DFT results

According to HSE06, an O vacancy with 2 N in place of 2 O beside it near the interface of amorphous SiO2 on amorphous InGaZnO4 (1.2 Å into the amorphous InGaZnO4 from interface 2) (remark: one site in one model) has a net spin magnetic moment in charge state 0 of 0.00 μB. At the HSE06 level, interstitial H at the interfaces of SiO₂ with both polar surfaces of 4H-SiC (1.5 Å into the amorphous SiO2 from interface 2, the C face, (000-1), of 4H-SiC against SiO2, bonded to 2 O at charge +1, bonded to 1 O at charge -1) (remark: one site in one model; the H stays a proton, with its electrons on the stack's own atoms; its depth differs with its charge) shows a net spin magnetic moment in charge state -1 of 0.00 μB, a minimum bond length at the H atom (H–O bond), charge state -1 of 0.956 Å and an IAO charge of the H atom, charge state -1 of 0.39 e.